HSE06 gives a gallium substitutional on zinc neighboring the oxygen vacancy (Ga_Zn–V_O) in wurtzite ZnO [No. 186] (net spin 0 μB at charge +3 and 1 μB at charge +2, in a metastable form at charge +2) (remark: one charge is never the lowest (negative U); the pair isn't bound at some charges) a configuration coordinate displacement ΔQ for the +3/+2 transition of 5.95 amu^½ Å and a largest atomic displacement between the +3 and +2 charge states of 0.40 angstrom.

HSE06 gives Li on Zn's site next to N on O's site in InGaZnO4 [P2/m] (with its cations ordered, on the O site with 2 Ga + 2 Zn neighbours at a mean 2.03 Å, net spin 0 μB at charge 0 and 1 μB at charge -1, in a metastable form at charge 0) (remark: one charge is never the lowest (negative U); a lower electronic state was found) a configuration coordinate displacement ΔQ for the 0/-1 transition of 1.93 amu^½ Å and a largest atomic displacement between the 0 and -1 charge states of 0.10 angstrom.

DD-r²SCAN predicts that an iron substitutional on hafnium (Fe_Hf) in zircon-type HfSiO4 (net spin 6 μB at charge 0 and 5 μB at charge -1) (remark: the spin is unsure) has a configuration coordinate displacement ΔQ for the 0/-1 transition of 3.30 amu^½ Å and a largest atomic displacement between the 0 and -1 charge states of 0.26 angstrom.

HSE06 predicts that a nitrogen substitutional on oxygen (N_O) in polar orthorhombic HfO2 [No. 29] (on the O site with 3 Hf neighbours at a mean 2.10 Å, net spin 0 μB at charge +1 and 1 μB at charge 0) has a configuration coordinate displacement ΔQ for the +1/0 transition of 6.16 amu^½ Å and a largest atomic displacement between the +1 and 0 charge states of 0.83 angstrom.

DD-r²SCAN gives a hydrogen interstitial defect (H_i) in zinc-blende ZnS [No. 216] (net spin 1 μB at charge 0 and 0 μB at charge -1) (remark: one charge is never the lowest (negative U)) a configuration coordinate displacement ΔQ for the 0/-1 transition of 5.98 amu^½ Å and a largest atomic displacement between the 0 and -1 charge states of 0.46 angstrom.

HSE06 predicts that interstitial H near the interface of SiO2 on Si(001) (model 2) (0.1 Å into the Si from interface 1, bonded to 2 Si at charge +1, bonded to 1 Si at charge -1) (remark: one site in one model; includes a wider rearrangement of the stack; its rebonding leaves an atom further out short of a bond; its depth differs with its charge; this method missed its lab check; includes rebonding) has a configuration coordinate displacement ΔQ for the +1/-1 transition of 14.1 amu^½ Å.

HSE06 gives a phosphorus substitutional on silicon neighboring the germanium vacancy (P_Si–V_Ge) in zinc-blende Si0.5Ge0.5 (an ordered alloy, net spin 1 μB at charge 0 and 0 μB at charge -1) (remark: the same atoms are lower as another defect) a configuration coordinate displacement ΔQ for the 0/-1 transition of 5.65 amu^½ Å and a largest atomic displacement between the 0 and -1 charge states of 0.55 angstrom.

HISS gives a niobium substitutional on germanium (Nb_Ge) in rutile GeO2 (net spin 0 μB at charge +1 and 1 μB at charge 0) a configuration coordinate displacement ΔQ for the +1/0 transition of 1.06 amu^½ Å and a largest atomic displacement between the +1 and 0 charge states of 0.07 angstrom.

HISS gives the titanium vacancy (V_Ti) in anatase TiO2 (net spin 1 μB at charge -1 and 0 μB at charge -2, in a metastable form at charge -2) (remark: one charge is never the lowest (negative U)) a configuration coordinate displacement ΔQ for the -1/-2 transition of 2.04 amu^½ Å and a largest atomic displacement between the -1 and -2 charge states of 0.17 angstrom.

HSE06 predicts that a substitutional aluminum atom neighboring a substitutional indium atom (Al_Si–In_Si) in diamond cubic Si [No. 227] (net spin 0 μB at charge 0 and 1 μB at charge -1) has a configuration coordinate displacement ΔQ for the 0/-1 transition of 1.98 amu^½ Å and a largest atomic displacement between the 0 and -1 charge states of 0.18 angstrom.

DD-r²SCAN gives a fluorine substitutional on oxygen neighboring a hydrogen interstitial defect (F_O–H_i) in alpha-Al2O3 (net spin 1 μB at charge +3 and 0 μB at charge +2, in a metastable form at charge +3) (remark: the pair isn't bound at some charges) a configuration coordinate displacement ΔQ for the +3/+2 transition of 1.70 amu^½ Å and a largest atomic displacement between the +3 and +2 charge states of 0.19 angstrom.

HISS predicts that Tc on Si's site in alpha-quartz SiO2 [P3221] (net spin 4 μB at charge -1 and 3 μB at charge -2) has a configuration coordinate displacement ΔQ for the -1/-2 transition of 3.30 amu^½ Å and a largest atomic displacement between the -1 and -2 charge states of 0.36 angstrom.

HISS gives a fluorine interstitial defect neighboring a hydrogen interstitial defect (F_i–H_i) in α-GaN (net spin 1 μB at charge +1 and 0 μB at charge 0, in a metastable form at charge 0) (remark: the same atoms are lower as another defect) a configuration coordinate displacement ΔQ for the +1/0 transition of 5.27 amu^½ Å and a largest atomic displacement between the +1 and 0 charge states of 0.56 angstrom.

DD-r²SCAN gives a substitutional carbon atom neighboring a substitutional phosphorus atom (C_Ge–P_Ge) in diamond-cubic Ge [No. 227] (net spin 1 μB at charge 0 and 0 μB at charge -1) (remark: the pair isn't bound at some charges) a configuration coordinate displacement ΔQ for the 0/-1 transition of 1.42 amu^½ Å and a largest atomic displacement between the 0 and -1 charge states of 0.15 angstrom.

HISS predicts that a technetium substitutional on silicon (Tc_Si) in β-Si3N4 (net spin 1 μB at charge +2 and 2 μB at charge +1) has a configuration coordinate displacement ΔQ for the +2/+1 transition of 1.43 amu^½ Å and a largest atomic displacement between the +2 and +1 charge states of 0.11 angstrom.

HSE06 gives interstitial hydrogen near the interface between Al2O3 and Ge(001) (0.5 Å into the amorphous Al2O3 from interface 2, the lower (001) face of Ge against Al2O3, bonded to 1 O at charge +1, bonded to 1 O at charge -1) (remark: one site in one model; one charge is only metastable; this method missed its lab check; includes rebonding) a configuration coordinate displacement ΔQ for the +1/0 transition of 14.0 amu^½ Å.

r2SCAN predicts that a hafnium substitutional on aluminum neighboring the nitrogen vacancy (Hf_Al–V_N) in wurtzite AlN [No. 186] (net spin 1 μB at charge +3 and 0 μB at charge +2) (remark: the pair isn't bound at some charges; one charge would lose its carrier to a band) has a configuration coordinate displacement ΔQ for the +3/+2 transition of 3.05 amu^½ Å and a largest atomic displacement between the +3 and +2 charge states of 0.48 angstrom.